DFT results

Compound & Symmetry & Case & Theory & Remark & Result \\
\hline
La$_{11}$Ni$_{4}$In$_{9}$ & Cmmm & r2SCAN structure, axes c < a < b & PBEsol + Boltzmann transport with a constant relaxation time & the same calculation in r2SCAN missed its lab check on Hall coefficients for a constant mean free path; the mean Hall coefficient's sign depends on the scattering that is assumed; may not be converged; so anisotropic that a polycrystal's value can lie far from the mean & initial slope dρ_H/dB of the ordinary Hall resistivity for B ∥ a at 295 K (negative if electron-like) -7.07 ×10⁻¹⁰ m³/C; 295 K ordinary Hall coeff. (low field, B along b, − for electrons, + for holes) -3.43 ×10⁻¹⁰ m³/C; low-field ordinary Hall coeff. (295 K, B ∥ c, n-type negative) -15.5 ×10⁻¹⁰ m³/C; ordinary Hall coefficient R$_{0}$ in the weak-field limit at 295 K, averaged over directions (negative for electron-like carriers) -8.65 ×10⁻¹⁰ m³/C \\
YMgAl & P-62m & r2SCAN structure & PBEsol + Boltzmann transport with a constant relaxation time & the same calculation in r2SCAN missed its lab check on Hall coefficients for a constant mean free path; the mean Hall coefficient's sign depends on the scattering that is assumed; so anisotropic that a polycrystal's value can lie far from the mean & initial slope dρ_H/dB of the ordinary Hall resistivity for B ∥ a at 295 K (negative if electron-like) -19.4 ×10⁻¹⁰ m³/C; low-field ordinary Hall coeff. (295 K, B ∥ c, n-type negative) 19.4 ×10⁻¹⁰ m³/C; ordinary Hall coefficient R$_{0}$ in the weak-field limit at 295 K, averaged over directions (negative for electron-like carriers) -6.49 ×10⁻¹⁰ m³/C \\
D019 MoRh3 & P63/mmc & r2SCAN structure & LAK + Boltzmann transport with a constant mean free path & the same calculation in r2SCAN missed its lab check & initial slope dρ_H/dB of the ordinary Hall resistivity for B ∥ a at 295 K (negative if electron-like) 0.369 ×10⁻¹⁰ m³/C; low-field ordinary Hall coeff. (295 K, B ∥ c, n-type negative) 2.09 ×10⁻¹⁰ m³/C; ordinary Hall coefficient R$_{0}$ in the weak-field limit at 295 K, averaged over directions (negative for electron-like carriers) 0.944 ×10⁻¹⁰ m³/C \\
NbRh & P4/mmm & r2SCAN structure & r²SCAN + Boltzmann transport with a constant relaxation time & this method missed its lab check on Hall coefficients for a constant mean free path; the lattice has imaginary phonons at 295 K in one or more functionals & initial slope dρ_H/dB of the ordinary Hall resistivity for B ∥ a at 295 K (negative if electron-like) 1.42 ×10⁻¹⁰ m³/C; low-field ordinary Hall coeff. (295 K, B ∥ c, n-type negative) 0.995 ×10⁻¹⁰ m³/C; ordinary Hall coefficient R$_{0}$ in the weak-field limit at 295 K, averaged over directions (negative for electron-like carriers) 1.28 ×10⁻¹⁰ m³/C \\
Au$_{3}$Zn & Cmce & r2SCAN structure, axes c < b < a & HSE06 + Boltzmann transport with a constant mean free path & the same calculation in r2SCAN missed its lab check & initial slope dρ_H/dB of the ordinary Hall resistivity for B ∥ a at 295 K (negative if electron-like) 1.09 ×10⁻¹⁰ m³/C; 295 K ordinary Hall coeff. (low field, B along b, − for electrons, + for holes) 5.75 ×10⁻¹⁰ m³/C; low-field ordinary Hall coeff. (295 K, B ∥ c, n-type negative) 7.45 ×10⁻¹⁰ m³/C; ordinary Hall coefficient R$_{0}$ in the weak-field limit at 295 K, averaged over directions (negative for electron-like carriers) 4.76 ×10⁻¹⁰ m³/C \\
W2NiP3 & C2/m & r2SCAN structure, axes b < c < a & r²SCAN with spin–orbit coupling + Boltzmann transport with a constant mean free path & the same calculation in r2SCAN missed its lab check & ordinary Hall coefficient R$_{0}$ in the weak-field limit at 295 K, averaged over directions (negative for electron-like carriers) 0.811 ×10⁻¹⁰ m³/C \\
CuAuSn & I4/mmm & r2SCAN structure & LAK + Boltzmann transport with a constant relaxation time & the same calculation in r2SCAN missed its lab check on Hall coefficients for a constant mean free path & initial slope dρ_H/dB of the ordinary Hall resistivity for B ∥ a at 295 K (negative if electron-like) -1.09 ×10⁻¹⁰ m³/C; low-field ordinary Hall coeff. (295 K, B ∥ c, n-type negative) -0.492 ×10⁻¹⁰ m³/C; ordinary Hall coefficient R$_{0}$ in the weak-field limit at 295 K, averaged over directions (negative for electron-like carriers) -0.890 ×10⁻¹⁰ m³/C \\
YPb$_{2}$ & Cmcm & r2SCAN structure, axes c < a < b & r²SCAN + Boltzmann transport with a constant relaxation time & this method missed its lab check on Hall coefficients for a constant mean free path; a component's sign depends on the scattering that is assumed & initial slope dρ_H/dB of the ordinary Hall resistivity for B ∥ a at 295 K (negative if electron-like) -0.960 ×10⁻¹⁰ m³/C; 295 K ordinary Hall coeff. (low field, B along b, − for electrons, + for holes) -1.92 ×10⁻¹⁰ m³/C; low-field ordinary Hall coeff. (295 K, B ∥ c, n-type negative) -2.82 ×10⁻¹⁰ m³/C; ordinary Hall coefficient R$_{0}$ in the weak-field limit at 295 K, averaged over directions (negative for electron-like carriers) -1.90 ×10⁻¹⁰ m³/C \\